DFT results

hexagonal WV3S4Te4 (space group #187) | DFT-LDA (remark: doubtful: it includes the strain energy of another functional's geometry) | formation energy -0.60 eV atom⁻¹
monoclinic KVS2O8 (space group #12) | DFT-LDA (remark: doubtful: it includes the strain energy of another functional's geometry) | formation energy -2.01 eV atom⁻¹
tetragonal Ir8Li3ZnGe4 (space group #139) | r2SCAN meta-GGA | formation energy -0.25 eV atom⁻¹
monoclinic C4H6P10 (space group #14) | rVV10 | formation energy 0.25 eV atom⁻¹